DFT results

| compound | space group | case | theory | remark | result |
|---|---|---|---|---|---|
| monoclinic ZrO2 | P21/c | Hf on Zr's site next to N on O's site, charge +2, spin 1/2, on the O site with 3 Zr at a mean 2.09 Å, about C1 symmetry, nucleus: O with 3 Zr at 2.07 to 2.17 Å, 2.63 Å from the atom with the most spin | r²SCAN on HSE06 geometries | - | ¹⁷O quadrupole coupling constant 0.47 MHz; net unpaired spin inside the atomic Voronoi polyhedron 0.032 electrons |
| α-Al2O3 | R-3c | Ga on Al's site next to Ga on Al's site, charge -1, spin 1/2, about C1 symmetry, nucleus: O with 2 Al at 1.79 to 1.86 Å and 2 Ga at 1.99 to 2.00 Å, 2.0 Å from the atom with the most spin | HSE06 hybrid DFT | this charge is never the stable one; the sign means little, as η is near 1 | ¹⁷O quadrupole coupling constant -1.94 MHz; EFG asymmetry parameter η 1 |
| ZrHfO$_{4}$ | Pc | tantalum–lanthanum complex (TaHf–LaHf), polar orthorhombic phase, Hf and Zr in alternate (001) planes, charge -1, spin 1/2, about C1 symmetry, nucleus: O with 1 Hf at 2.12 Å, 2 Zr at 2.15 to 2.23 Å and 1 Ta at 2.23 Å, 2.23 Å from the atom with the most spin | r²SCAN on HSE06 geometries | - | ¹⁷O quadrupole coupling constant -0.74 MHz; net unpaired spin inside the atomic Voronoi polyhedron 0.034 electrons |
| monoclinic HfO$_{2}$ | P2$_{1}$/c | yttrium–tungsten complex (YHf–WHf), charge 0, spin 1/2, about C1 symmetry, nucleus: O with 1 W at 1.93 Å and 2 Hf at 2.16 to 2.17 Å, 1.93 Å from the atom with the most spin | r²SCAN on HSE06 geometries | the sign means little, as η is near 1 | ¹⁷O quadrupole coupling constant -2.40 MHz |